Calculations on Hg2ZnS3 (Cmc21) with r2SCAN yield a frequency of the highest phonon mode of 315 cm^-1, a maximum ω_LO(Γ) of 315 cm^-1, a phonon band centre of 167 cm^-1, a Debye temperature from the mean phonon frequency of 320 K, a maximum phonon gap width Δω_max of 43 cm^-1 and a ZPVE of 31.1 meV per atom.
Calculations on Ag₂MnSnTe₄ (I4̄2m, #121) with r2SCAN+rVV10 (remark: may be too low, without LO-TO splitting) yield a frequency of the highest phonon mode of 201 cm^-1.
Calculations on Tl3SbS3 (R3m) with r2SCAN+rVV10 yield a frequency of the highest phonon mode of 343 cm^-1, a maximum ω_LO(Γ) of 332 cm^-1, a phonon band centre of 116 cm^-1, a Debye temperature from the mean phonon frequency of 223 K, a maximum phonon gap width Δω_max of 83 cm^-1 and a ZPVE of 21.7 meV per atom.
Calculations on CdO (P63mc) with r2SCAN (remark: may be too low, without LO-TO splitting) yield a frequency of the highest phonon mode of 473 cm^-1.
With r2SCAN, we obtain for BeGeAsP (Cc, #9) a frequency of the highest phonon mode of 600 cm^-1, a maximum ω_LO(Γ) of 600 cm^-1, a phonon band centre of 301 cm^-1, a Debye temperature from the mean phonon frequency of 577 K, a maximum phonon gap width Δω_max of 114 cm^-1 and a ZPVE of 55.9 meV per atom.
With r2SCAN, we obtain for Egyptian blue (calcium copper silicate) a frequency of the highest phonon mode of 1293 cm^-1, a phonon band centre of 499 cm^-1, a Debye temperature from the mean phonon frequency of 958 K, a maximum phonon gap width Δω_max of 174 cm^-1, a ZPVE of 92.9 meV per atom and a mass-specific isochoric heat capacity at 298 K of 0.684 J/g·K.
Calculations on Ag6MgF8 (R-3) with r2SCAN yield a frequency of the highest phonon mode of 472 cm^-1, a maximum ω_LO(Γ) of 472 cm^-1, a phonon band centre of 181 cm^-1, a Debye temperature from the mean phonon frequency of 347 K, a maximum phonon gap width Δω_max of 73 cm^-1 and a ZPVE of 33.6 meV per atom.
Calculations on LiSr₃TaO₆ (R3̄c, #167) with r2SCAN yield a frequency of the highest phonon mode of 754 cm^-1, a phonon band centre of 283 cm^-1, a Debye temperature from the mean phonon frequency of 543 K, a maximum phonon gap width Δω_max of 70 cm^-1, a ZPVE of 52.6 meV per atom and a mass-specific isochoric heat capacity at 298 K of 0.418 J/g·K.
Calculations on Ca₂MgBiN (P4/mmm, #123) with r2SCAN (remark: may be too low, without LO-TO splitting) yield a frequency of the highest phonon mode of 461 cm^-1.
Calculations on LiTi3S6 (P-3m1) with r2SCAN+rVV10 yield a frequency of the highest phonon mode of 433 cm^-1, a phonon band centre of 242 cm^-1, a Debye temperature from the mean phonon frequency of 464 K, a maximum phonon gap width Δω_max of 0 cm^-1, a ZPVE of 45.0 meV per atom and a mass-specific isochoric heat capacity at 298 K of 0.643 J/g·K.
Calculations on ZnMnCr2F8 (C2/m) with r2SCAN+U yield a frequency of the highest phonon mode of 589 cm^-1, a maximum ω_LO(Γ) of 588 cm^-1, a phonon band centre of 255 cm^-1, a Debye temperature from the mean phonon frequency of 490 K, a maximum phonon gap width Δω_max of 0 cm^-1 and a ZPVE of 47.5 meV per atom.
Calculations on AgPtCl₂F₄ (C2/m, #12) with r2SCAN (remark: has imaginary modes; may be too low, without LO-TO splitting) yield a frequency of the highest phonon mode of 566 cm^-1.
Calculations on Sc₂OSe₂ (C2/m, #12) with r2SCAN yield a frequency of the highest phonon mode of 692 cm^-1, a maximum ω_LO(Γ) of 692 cm^-1, a phonon band centre of 229 cm^-1, a Debye temperature from the mean phonon frequency of 439 K, a maximum phonon gap width Δω_max of 58 cm^-1 and a ZPVE of 42.6 meV per atom.
Calculations on CeHf7O16 (P-1) with r2SCAN yield a frequency of the highest phonon mode of 780 cm^-1, a maximum ω_LO(Γ) of 780 cm^-1, a phonon band centre of 355 cm^-1, a Debye temperature from the mean phonon frequency of 681 K, a maximum phonon gap width Δω_max of 0 cm^-1 and a ZPVE of 66.0 meV per atom.
Calculations on AtCl₃ (Cmc2₁, #36) with r2SCAN+rVV10 yield a frequency of the highest phonon mode of 334 cm^-1, a maximum ω_LO(Γ) of 334 cm^-1, a phonon band centre of 134 cm^-1, a Debye temperature from the mean phonon frequency of 258 K, a maximum phonon gap width Δω_max of 38 cm^-1 and a ZPVE of 25.0 meV per atom.
Calculations on NaCrSi2O6 (C2/c) with r2SCAN+U yield a frequency of the highest phonon mode of 1160 cm^-1, a maximum ω_LO(Γ) of 1160 cm^-1, a phonon band centre of 486 cm^-1, a Debye temperature from the mean phonon frequency of 933 K, a maximum phonon gap width Δω_max of 96 cm^-1 and a ZPVE of 90.5 meV per atom.